Formula; Case; Method; Remark; Result
Ga on As's site near the interface of Al2O3 on cation-terminated In0.5Ga0.5As(001); 0.7 Å into the In0.5Ga0.5As from interface 2, the lower cation-terminated (001) face of In0.5Ga0.5As against Al2O3, at a site bonded to 2 Ga + 2 In, Fermi level at the VBM of In0.5Ga0.5As, against α-Ga and grey As; HISS; "one site in one model; its depth differs with its charge; a hybrid's energy for a metal is a doubtful reference; not checked against measurements"; "formation energy of the -1 charge state 2.73 eV; formation energy of the -2 charge state 3.62 eV"
thermal ALD of CuAl on Al/Cu-terminated η2-CuAl(001) (axes b < c < a) from [Cu(iPr-amd)]2, then Al(CH3CH(CH2)CH3)3; doses: 10 Pa for 2 s then 100 Pa for 10 s, with 5 s purges, iPr-amd: N,N'-diisopropylacetamidinate; a mean-field microkinetic model on optB88-vdW//rev-vdW-DF2 (worse than guessing on published processes); "this model missed its lab check; growth from the precursor alone may be false; the precursor already loosens a ligand as it lands; the model has no sink for the precursor's carbon, so any that stays limits growth; the cycles deposit an excess of the co-reactant's metal, off the film's composition, with solid Al4C3 favoured; the co-reactant alone keeps depositing its own metal"; "net growth per cycle of aluminum at a deposition temperature of 400 °C 7e+06 atoms/nm²; net growth per cycle of copper at a deposition temperature of 400 °C 3.4 atoms/nm²"